PuI4O12 [P42/n] was studied in r2SCAN+rVV10, where its average Bader volume of Pu equals 15.2 Å3, its average Bader volume of I equals 16.5 Å3 and its average Bader volume of O equals 14.2 Å3.
Sn2RuSc [I4/mmm] was studied in r2SCAN meta-GGA, where its average Bader volume of Sc equals 11.5 Å3, its average Bader volume of Ru equals 20.2 Å3 and its average Bader volume of Sn equals 25.1 Å3.
Within r2SCAN meta-GGA, AuCa2Ge3 [Fddd] is found to have an average Bader volume of Ca of 14.6 Å3, an average Bader volume of Au of 30.2 Å3 and an average Bader volume of Ge of 25.5 Å3.
NbV5W6 [Immm] was studied in r2SCAN meta-GGA, where its average Bader volume of Nb equals 13.7 Å3, its average Bader volume of V equals 10.3 Å3 and its average Bader volume of W equals 18.8 Å3.
Within r2SCAN meta-GGA, TaMo7 [Pmmm] is found to have an average Bader volume of Ta of 14.9 Å3 and an average Bader volume of Mo of 16.0 Å3.
Rh4Ca2Ge3Sb [P-4m2] was studied in r2SCAN meta-GGA, where its average Bader volume of Ca equals 13.6 Å3, its average Bader volume of Rh equals 21.3 Å3, its average Bader volume of Ge equals 17.5 Å3 and its average Bader volume of Sb equals 21.2 Å3.
ordered Ba0.25Sr0.75TiO3 [P4/mmm] was studied in r2SCAN meta-GGA, where its average Bader volume of Ba equals 20.0 Å3, its average Bader volume of Sr equals 15.5 Å3, its average Bader volume of Ti equals 6.7 Å3 and its average Bader volume of O equals 12.4 Å3.
Within r2SCAN+U+rVV10, MnPbKCl5 [C2/c] is found to have an average Bader volume of K of 22.9 Å3, an average Bader volume of Pb of 24.3 Å3, an average Bader volume of Mn of 14.3 Å3 and an average Bader volume of Cl of 36.1 Å3.